Computed values

Si solute in MoC (space group P-6m2, hexagonal) (rich limits set by the pure elements or spontaneous vacancies, ignoring other compounds) was studied in PBEsol on r2SCAN geometries (remark: the same calculation in r2SCAN missed its lab check), where its equilibrium activation energy of diffusion by Mo vacancies, from its most stable site (Mo-rich) equals 10.12 eV, its equilibrium activation energy of diffusion by C vacancies, from its most stable site (Mo-rich) equals 3.87 eV, its equilibrium activation energy of diffusion by Mo vacancies, from its most stable site (C-rich) equals 8.77 eV and its equilibrium activation energy of diffusion by C vacancies, from its most stable site (C-rich) equals 4.32 eV. Nb solute in MoP (space group P-6m2, hexagonal) (rich limits set by the pure elements or spontaneous vacancies, ignoring other compounds) was studied in r²SCAN (remark: this method missed its lab check; this route is in doubt), where its equilibrium activation energy of diffusion by Mo vacancies, from its most stable site (Mo-rich) equals 6.35 eV and its equilibrium activation energy of diffusion by Mo vacancies, from its most stable site (P-rich) equals 4.94 eV. Ga solute in Mo2C (space group Pbcn, orthorhombic) (rich limits set by the pure elements or spontaneous vacancies, ignoring other compounds) was studied in PBEsol on r2SCAN geometries (remark: the same calculation in r2SCAN missed its lab check), where its equilibrium activation energy of diffusion by Mo vacancies, from its most stable site (Mo-rich) equals 5.48 eV and its equilibrium activation energy of diffusion by Mo vacancies, from its most stable site (C-rich) equals 5.17 eV.